Simulation summary

Calculations on the (001) surface of NbPSe in Immm (6.2 Å film) with GGA-PBEsol yield a surface formation energy of 1.24 J/m2.

With r2SCAN+SOC, we obtain for TiAg2BaS4 in #23 an orientationally averaged effective hole mass (harmonic average) of 0.350 m₀.

Calculations on ordered AlP0.5As0.5 in #156 with GGA-PBE yield a lattice parameter a of 3.968 Å and a cell parameter along the c axis of 13.04 Å.

Calculations on Cu substituting for Pt in C15 CaPt2 in Fd-3m (1 in 16) with r²SCAN yield a lattice parameter a of 7.641 Å, a ⟨d⟩ from the doped site to its 6 NNs of 2.634 Å and a volume change per atom of -0.689 %.

Calculations on a (0001)-oriented surface of Ga2InAu2 in #194 (19.3-Å-thick slab) with r²SCAN yield a surface formation energy of 0.81 J/m2.

With GGA-PBEsol, we obtain for SnSi3C4 in P-43m a m_e* of 0.60 m₀.

With MACE-MPA-0 (machine-learned potential), we obtain for substitutional Sb on the Nb site in Nb2CN in #166 (on 1 of 14 sublattice sites) an energy of substitution of 4.99 eV.

Calculations on SrTlI3 in #63 with GLLB-SC yield a calculated band-gap energy of 5.70 eV.

With HSE06@PBE, we obtain for a (11-20)-oriented surface of ordered CdS0.5Se0.5 in #156 (8.6-Å-thick slab) a calculated band-gap energy of 2.46 eV.

Calculations on substitutional Sc on the Zr site in ordered Hf0.5Zr0.5C in #123 (on 1 of 8 sublattice sites) with GGA-PBEsol yield an energy of substitution of 0.97 eV.

With GGA-PBEsol, we obtain for Pb2SeSO6 in #6 a bulk modulus B of 55 GPa.

Calculations on Pd substituting for Ni (next to 10 Al and 2 Ni) in Ni3Al4 in C2/m (8.33% Pd) with GGA-PBEsol yield a lattice parameter a of 8.663 Å, a unit cell dimension b of 3.296 Å, a cell parameter along the c axis of 6.165 Å, a ⟨d⟩ from the doped site to its 12 NNs of 2.684 Å and a volume change per atom of 1.463 %.